Simulation summary

(110)-oriented tetragonal MgRh$_2$Al surface (P4/mmm, #123), 6.4 Å thick
functional: WC
remark: doubtful: it includes the strain energy of another functional's geometry
surface energy σ: 2.2 J/m2

monoclinic Ca$_2$Ta$_2$O$_7$ (C2/m, #12), point defect Mo$_{Ta}$, sublattice concentration 1/6
functional: M08-HX
remark: doubtful
theoretical largest E$_g$ near the Fermi energy: 5.781 eV

rhombohedral CdB$_2$GeO$_6$ (R$\bar{3}$, #148), point defect Sb$_{Cd}$, sublattice concentration 1/4
functional: DFT (LDA)
remark: doubtful: it includes the strain energy of another functional's geometry
ΔE$_{sub}$: 3.2 eV

PtBi2Se (R-3m)
functional: DFT-PBEsol
second-order elastic constant C$_{13}$: 81.67 GPa
second-order elastic constant C$_{33}$: 121.1 GPa
second-order elastic constant C$_{44}$: 40.59 GPa
polycrystalline Poisson's ratio ν (Hill average): 0.377
aggregate compressional wave velocity V$_P$: 3.104 km s⁻¹
polycrystalline shear wave velocity: 1.380 km s⁻¹

(10$\bar{1}$1)-oriented rhombohedral Na$_4$BaAs$_2$ surface (R$\bar{3}$m, #166), 12.8 Å thick
functional: DFT-HSE06
theoretical smallest direct gap: 0.480 eV

Mg2ZnO3 (Ama2), (010) surface, 7.9 Å film
functional: HISS
ionization energy: 7.3 eV

rhombohedral Ni$_6$Zn$_8$Ga (R$\bar{3}$, #148)
functional: PET-OMat-S (machine-learned potential)
polycrystalline shear modulus in the Voigt-Reuss-Hill approximation: 40.15 GPa
isotropic Young's modulus in the Voigt–Reuss–Hill (VRH) scheme: 107.4 GPa
second-order elastic constant C$_{11}$: 170.1 GPa
second-order elastic constant C$_{12}$: 92.50 GPa
second-order elastic constant C$_{13}$: 62.75 GPa
second-order elastic constant C$_{33}$: 214.5 GPa

FeCoNi10 (C2/m)
functional: DFT-r2SCAN
mean Co–neighbor distance (12 nearest neighbors): 2.462 Å
mean Fe–neighbor distance (12 nearest neighbors): 2.469 Å

(100)-oriented monoclinic Ag$_2$Cu$_7$ surface (C2/m, #12), 15.6 Å thick
functional: DFT-PBEsol
E$_{vac}$ − E$_F$: 4.5 eV

cubic VRu$_2$Zn (Fm$\bar{3}$m, #225)
functional: r2SCAN+SOC
average DOS within approximately ±0.4 eV of the Fermi level: 0.784 states/eV per atom

Ti5Sn (Cmmm), (100) surface, 8.0 Å film
functional: DFT-HSE06
E$_{vac}$ − E$_F$: 4.0 eV

monoclinic MgO$_8$Cl$_2$ (P2$_1$/c, #14), point defect S$_{Cl}$, sublattice concentration 1/8
functional: HSEsol
theoretical largest E$_g$ near the Fermi energy: 5.717 eV
theoretical electronic gap between occupied and empty levels: 2.446 eV
total magnetization of the cell: 1 Bohr magnetons
maximum spin magnetic moment on a single atom: 0.537 Bohr magnetons

Rb4Fe2S5 (P-1), neutral Rb vacancy (next to 6 S), 44-atom cell, from the pure elements
functional: SevenNet-0 (machine-learned potential)
remark: not the ground state; doubtful: it relaxed to a cell whose proportions differ from the given one's by over 8%
defect formation enthalpy ΔH$_f$: 1.9 eV

(010)-oriented monoclinic RuPtO$_4$ surface (P2$_1$/c, #14), 9.0 Å thick
functional: r2SCAN+SOC
remark: doubtful: it includes the strain energy of another functional's geometry
surface energy σ: 1.8 J/m2

(010)-oriented orthorhombic Al$_2$GaP$_2$As surface (Imm2, #44), 7.8 Å thick
functional: DFT (LDA)
electron affinity (EA): 4.5 eV

monoclinic ZrRuSi (Cc, #9), point defect V$_{Si}$ (q = 0) (next to 6 Ru and 3 Zr), 36-atom host supercell
functional: DFT-r2SCAN
average nearest-neighbor outward relaxation at the defect site: -0.056 Å
largest host-atom relaxation distance: 0.535 Å

(100)-oriented orthorhombic BaSr$_2$Pd$_2$ surface (Cmc2$_1$, #36), 8.9 Å thick
functional: DFT-HSE06
E$_{vac}$ − E$_F$: 2.5 eV

pyrite-type GeN$_2$
functional: DFT-r2SCAN
cell volume per atom: 9 A^3/atom

SrPtAuSn2, (100) film, about 9 Å thick (on the ordered crystal's own axes), with In for the outermost Sn
functional: DFT-PBEsol
E$_{vac}$ − E$_F$: 3.8 eV

(100)-oriented tetragonal BaZn$_2$InSn surface (P4/nmm, #129), 7.0 Å thick
functional: HISS
average DOS within approximately ±0.2 eV of the Fermi level: 0.371 states/eV per atom

monoclinic Hf$_3$TiS$_2$Se$_6$ (C2, #5)
functional: GLLB-SC
theoretical smallest direct gap: 0.809 eV

AgP2VS6 (P2/c), sheet, 1 layer
functional: rVV10
remark: not the ground state
cleavage energy: 0.3 J/m2

(110)-oriented cubic RuSn surface (Pm$\bar{3}$m, #221), 9.0 Å thick
functional: PET-MAD-S 1.6+D3(BJ) (machine-learned potential)
surface energy σ: 1.6 J/m2

Ca2RuZn6 (P-3m1), (0001) surface, 5.8 Å film
functional: SG4
remark: doubtful: it includes the strain energy of another functional's geometry
surface energy σ: 1.0 J/m2